otherwise adsorbate-free GaP(001)-2×4 with cation–anion mixed dimers, reaction AsH2C(CH3)3(g) + CH3* → AsHC(CH3)3* + CH4(g) (exchange with a surface group; the molecule's H atom bonds to the surface group's C atom, and the rest of the molecule stays on the surface) at a surface Ga atom, with H bound to one P next to the site, in a cell of 2.36 nm² / r²SCAN+rVV10 (remark: not checked against measurements) / energy of adsorption of the unreacted species (exothermic taken as negative) -1.02 eV / reaction energy from separated reactants to separated products -1.25 eV / ΔE (separated reactants → adsorbed products, before desorption) -1.40 eV / E_des of the gas-phase product 0.15 eV
AlN(000-1) covered with H, reaction InCH3(g) + H* → InH(CH3)* (insertion in a surface bond) at a surface N atom, three in four outer atoms covered by H, A = 1.00 nm² / rev-vdW-DF2//r²SCAN+rVV10 (remark: not checked against measurements) / energy of adsorption of the unreacted species (exothermic taken as negative) -1.08 eV / product energy relative to the isolated reactants -0.74 eV
bare (010) surface of β-Ga₂O₃, etch step *GaBr2 + HBr(g) → *GaBr2-Br + H (on 1 O) (HBr splitting its H-Br bond; once the site has reacted with 2 HBr), in-plane cell area of 1.37 nm² / RPBE//r²SCAN+rVV10 (remark: not checked against measurements; the surface is metastable, as it has a lower form) / adsorption energy of the pre-reaction complex (negative if exothermic) 0.13 eV
clean monoclinic ZrO₂(001) surface, etch step *Zr + *OH + HCl(g) → *Zr-Cl + H2O(g) (HCl turning OH into H2O; once the site has reacted with 1 HCl), in-plane cell area of 1.07 nm² / HSE06-D3(BJ)//r²SCAN+rVV10 (remark: not checked against measurements; the reference surface relaxed to a lower form; the surface is metastable, as it has a lower form) / adsorption energy of the pre-reaction complex (negative if exothermic) -0.61 eV / reaction energy from separated reactants to separated products -0.25 eV / energy of the adsorbed products relative to the separated reactants -0.31 eV
α-cristobalite SiO₂(101) slab terminated by 4.9 single Si–OH groups per nm² of surface, etch step (*O)3Si(CH3) + HCl(g) → (*O)3SiCl + CH4(g) (HCl replacing CH3), in-plane cell area of 1.63 nm² / RPBE//r²SCAN+rVV10 (remark: not checked against measurements) / adsorption energy of the pre-reaction complex (negative if exothermic) -0.11 eV
LaCl₃ surface with (10-10) orientation, ligand transfer Cl* + H(Me2amd) → Me2amd* + HCl (Me2amd = N,N'-dimethylacetamidinate), which hands Me2amd to a top La atom (originally bonded to 8 Cl), cell area 1.96 nm² / RPBE//r²SCAN+rVV10 (remark: not checked against measurements) / adsorption energy of the unreacted molecule (negative = exothermic) -0.31 eV / reaction energy from the separated reactants to the separated products 1.13 eV / reaction energy before product desorption, relative to the separated reactants 1.23 eV / desorption energy of the volatile product -0.11 eV
GaF₃(01-12) with a single GaF₃ unit added, ligand transfer F* + AlCl(CH3)2 → CH3* + AlFCl(CH3), which hands CH3 to the added Ga atom (originally bonded to 6 F), cell area 2.01 nm² / HSE06-D3(BJ)//r²SCAN+rVV10 (remark: not checked against measurements) / adsorption energy of the unreacted molecule (negative = exothermic) -2.21 eV / reaction energy from the separated reactants to the separated products -1.47 eV / reaction energy before product desorption, relative to the separated reactants -1.60 eV / desorption energy of the volatile product 0.13 eV
bare Nb(110), reaction N2H4 → NHNH2* + H* (dissociative adsorption), 1.23 nm² cell / rev-vdW-DF2//r²SCAN+rVV10 (remark: not checked against measurements) / precursor-state adsorption energy before reaction (negative = bound) -1.54 eV / reaction energy ΔE, separated reactants → product -2.74 eV / reaction energy for the lowest-energy site found, from separated reactants to product -3.17 eV